Task: estimate the r²SCAN on HSE06 geometries result for a Cl-for-N substitution in w-AlN (charge +1, spin 1/2, about Cs symmetry, nucleus: Al with 4 N at 1.90 to 1.93 Å and 1 Al at 2.59 Å, 2.59 Å from the atom with the most spin, mean of 2 alike).
Answer: ²⁷Al C_Q 2.68 MHz and ∫(ρ↑ − ρ↓) dV over the atom's Voronoi cell 0.105 electrons

Q: What does r²SCAN on HSE06 geometries give for Sb on Al's site in α-Al2O3 (R-3c) (charge +1, spin 1/2, about C3 symmetry, nucleus: Al with 6 O at 1.83 to 2.03 Å, 2.86 Å from the atom with the most spin) (remark: this charge is never the stable one)?
A: The ²⁷Al C_Q is 4.57 MHz and the ∫(ρ↑ − ρ↓) dV over the atom's Voronoi cell is -0.001 electrons.